crystal; symmetry; case; functional; result
cubic SrGeF6; #225; biaxially strained by +2.4% in the (111) plane, cell otherwise fixed; r²SCAN; "⟨d_NN⟩ 1.891 Å; shortest F nearest-neighbour distance 1.809 Å; largest F–ligand distance in the first coordination shell 1.809 Å"
cinnabar HgTe; -; +3.6% shear, axes [11-20] and [0001]; HSE06; "⟨d_NN⟩ 2.693 Å; shortest Hg nearest-neighbour distance 2.683 Å; largest Hg–ligand distance in the first coordination shell 2.714 Å"
orthorhombic KHg2InSe4; #23; +4.5% shear, axes [100] and [010]; r²SCAN; "⟨d_NN⟩ 2.626 Å; shortest Se nearest-neighbour distance 2.470 Å; largest Se–ligand distance in the first coordination shell 2.616 Å"
Sr2TaNO3; Cmcm; -3.6% biaxial strain in the (010) plane, other dimensions held; r²SCAN; "⟨d_NN⟩ 2.082 Å; shortest Sr nearest-neighbour distance 2.333 Å; largest Sr–ligand distance in the first coordination shell 2.767 Å"
monoclinic LiCuGa2Se2S2; #5; biaxially strained by +2.4% in the (010) plane, cell otherwise fixed; HSE06; "⟨d_NN⟩ 2.378 Å; shortest Ga nearest-neighbour distance 2.322 Å; largest Ga–ligand distance in the first coordination shell 2.433 Å"
tetragonal CaPd2P4; #139; lattice parameters set to BaPd2P4 values; r²SCAN; "⟨d_NN⟩ 2.415 Å; average distance from the Ca site to its 24 nearest neighbors 3.665 Å"
tetragonal AgCuIn2Se4; #82; +1.5% shear, axes [001] and [100]; r²SCAN; "⟨d_NN⟩ 2.501 Å; shortest Ag nearest-neighbour distance 2.638 Å; largest Ag–ligand distance in the first coordination shell 2.646 Å"
tetragonal CuAuAgIn; #119; lattice parameters set to PdAuAgIn values; r²SCAN; "⟨d_NN⟩ 2.874 Å; average distance from the Cu site to its 12 nearest neighbors 2.912 Å"
orthorhombic IrPSe; #31; lattice parameters set to IrPTe values; r²SCAN; "⟨d_NN⟩ 2.443 Å; average distance from the Se site to its 4 nearest neighbors 2.585 Å"
Pb2MgSSe2; Imm2; on the lattice of Pb2CdSSe2; r²SCAN; "⟨d_NN⟩ 2.859 Å; average distance from the Mg site to its 6 nearest neighbors 2.841 Å"
tetragonal Cd3SnSe4; #121; lattice parameters set to Cd3ZnSe4 values; HSE06; "⟨d_NN⟩ 2.584 Å; average distance from the Sn site to its 4 nearest neighbors 2.776 Å"
hexagonal Ti6BAs2; #189; lattice parameters set to Ti6BP2 values; r²SCAN; "⟨d_NN⟩ 2.458 Å; average distance from the As site to its 9 nearest neighbors 2.604 Å"
rhombohedral ordered Sc0.5Ga0.5N; #160; lattice parameters set to ScAlN2 values; r²SCAN; "⟨d_NN⟩ 1.973 Å; average distance from the Ga site to its 4 nearest neighbors 1.963 Å"
cubic Ca2PdAu; #225; biaxially strained by +1% in the (110) plane, cell otherwise fixed; r²SCAN; "⟨d_NN⟩ 3.091 Å; shortest Ca nearest-neighbour distance 3.091 Å; largest Ca–ligand distance in the first coordination shell 3.114 Å"
monoclinic ordered Ga0.25Al0.75As0.5P0.25Sb0.25; #6; biaxially strained by +1% in the (001) plane, cell otherwise fixed; HSE06; "⟨d_NN⟩ 2.463 Å; shortest As nearest-neighbour distance 2.467 Å; largest As–ligand distance in the first coordination shell 2.527 Å"
wurtzite SiC; -; +2.4% shear, axes [11-20] and [1-100]; r²SCAN; "⟨d_NN⟩ 1.875 Å; shortest Si nearest-neighbour distance 1.875 Å; largest Si–ligand distance in the first coordination shell 1.897 Å"
orthorhombic ZrRuAuZn; #47; lattice parameters set to ZrRuRhZn values; r²SCAN; "⟨d_NN⟩ 2.705 Å; average distance from the Au site to its 14 nearest neighbors 2.887 Å"
rhombohedral Nb2InC; #166; lattice parameters set to Zr2InC values; r²SCAN; "⟨d_NN⟩ 2.496 Å; average distance from the Nb site to its 3 nearest neighbors 2.234 Å"
cubic TiIrCoAl; #216; lattice parameters set to HfIrCoAl values; r²SCAN; "⟨d_NN⟩ 2.680 Å; average distance from the Ti site to its 8 nearest neighbors 2.680 Å"
hexagonal Ta2VN3; #190; -; r²SCAN; "⟨d_NN⟩ 2.050 Å; unit cell dimension a 5.118 Å; lattice constant c 5.653 Å; average distance from the V site to its 6 nearest neighbors 2.115 Å"
cubic Cd2Y; #227; lattice parameters set to Mg2Y values; r²SCAN; "⟨d_NN⟩ 3.197 Å; average distance from the Cd site to its 6 nearest neighbors 3.023 Å"
Cu2Lu2STe3; C2; on the lattice of Cu2In2STe3; r²SCAN; "⟨d_NN⟩ 2.446 Å; average distance from the Lu site to its 4 nearest neighbors 2.773 Å"
trigonal WMo2S5Te; #156; biaxially strained by +1% in the (0001) plane, cell otherwise fixed; r²SCAN+D3(BJ); "⟨d_NN⟩ 2.448 Å; shortest Mo nearest-neighbour distance 2.401 Å; largest Mo–ligand distance in the first coordination shell 2.696 Å"
Hf2S3Se; Pm; -2.25% biaxial strain in the (100) plane, other dimensions held; HSE06+D3; "⟨d_NN⟩ 2.532 Å; shortest Hf nearest-neighbour distance 2.508 Å; largest Hf–ligand distance in the first coordination shell 2.640 Å"